Computed values

| Formula | Symmetry | Case | Functional | Remark | Maximum zone-center phonon frequency (no LO-TO splitting) [1/cm] |
|---|---|---|---|---|---|
| Nb$_2$BaO$_6$ | Pbam | - | PET-OMat-S+D3(BJ) (machine-learned potential) | without LO-TO splitting | 821 |
| AlRuMn | P4/nmm | cell parameters taken from MnFeAl | HSE06 | without LO-TO splitting | 301 |
| WScLu$_5$O$_{12}$ | P1 | - | r2SCAN | without LO-TO splitting | 815 |
| In$_2$WPO$_8$ | Cmmm | - | PET-MAD-S 1.6 (machine-learned potential) | without LO-TO splitting | 886 |
| vacancy-ordered double perovskite Cs$_2$TeBr$_6$ | - | - | r2SCAN | without LO-TO splitting | 188 |
| SnRh$_2$Ba | R$\bar{3}$m | +1.5% strain along the [0001] axis, no transverse cell relaxation | PBEsol | without LO-TO splitting | 218 |
| RhAgNa$_2$Cl$_6$ | R3 | - | HSE06 | without LO-TO splitting | 317 |
| ordered TlGaS$_{1.5}$Te$_{0.5}$ | P3m1 | under an applied pressure of 1 GPa | r2SCAN+D3(BJ) | without LO-TO splitting | 283 |
| CdBeSe$_2$ | Cm | (010)-plane biaxial strain: -2.25%, cell clamped out of plane | PBEsol | without LO-TO splitting | 537 |
| Ca$_2$SrBaSb$_2$O | I4mm | (001) plane strained biaxially by -2.4% | SevenNet-0 (machine-learned potential) | without LO-TO splitting | 243 |
| Co$_4$Ir$_3$Ni | C222 | - | PET-OMat-S (machine-learned potential) | without LO-TO splitting | 241 |
| CoTa | Pm$\bar{3}$m | - | HSE06 | not the ground state; without LO-TO splitting | 210 |